| compound | system | method | remark | shortest bond from adsorbate Si to surface Pd [angstrom] | shortest bond from adsorbate N to surface Pd [angstrom] | shortest bond from adsorbate H to surface Pd [angstrom] | largest Si-N bond length change upon adsorption [angstrom] | largest Si-H bond length change upon adsorption [angstrom] | largest C-N bond length change upon adsorption [angstrom] |
|---|---|---|---|---|---|---|---|---|---|
| HSi(NMe2)3 on the clean Pd(111) surface | coverage 0.95 per nm², intact | r2SCAN+rVV10 | partly dissociated, with a bond stretched by over 18%; at best metastable, as a reacted form is lower in r2SCAN+rVV10 | 2.31 | 2.08 | 1.93 | 0.316 | 0.080 | 0.023 |